LDA predicts that an atomically thin sheet of TlAlBr₄ [C2/m] (2 layers thick) has an electron affinity of 4.22 eV.

PBE+D3(BJ) gives an atomically thin sheet of berndtite (SnS₂) [P3̄m1] (2 layers thick) an electron affinity of 5.26 eV. In the lab, SnS2 (P-3m1) shows an electron affinity of 4.16 eV (single crystal, 300 K, slight surface contamination, possible band bending, XPS and IPES).

PBEsol+D3 predicts that an atomically thin sheet of tetradymite-type Sb₂SeTe₂ (2 layers thick) has an electron affinity of 4.24 eV.

PBE predicts that the (100) Mg₄ZnO₅ surface [C2/m] (film thickness 17.2 Å) has an electron affinity of 3.75 eV.

HSE06@PBE gives the (0001) surface of InGaO3 [R-3] (9.3 Å film) an electron affinity of 3.94 eV.

PBE gives the (110) Sc₃In₂N₅ surface [I4/mmm] (film thickness 9.2 Å) an electron affinity of 3.49 eV.

PBEsol predicts that the (110) α-cristobalite GaPO₄ surface (film thickness 9.9 Å) has an electron affinity of 4.19 eV.

PBE gives an atomically thin sheet of AlGa₃N₄ an electron affinity of 2.87 eV.

HSE06 predicts that the (112̄0) H₂Cd₂O₂BrCl surface [P3m1] (film thickness 9.2 Å) has an electron affinity of 3.60 eV.

WC predicts that the (100) γ-P₃N₅ surface (film thickness 3.9 Å) has an electron affinity of 4.79 eV.

HSE06 gives a sheet of pyrochroite H2MnO2 [P-3m1] (3 layers) (remark: not the ground state) an electron affinity of 1.38 eV.

PBEsol predicts that the (010) In₃Al₂NAs₄ surface [R3m] (film thickness 6.0 Å) has an electron affinity of 4.61 eV.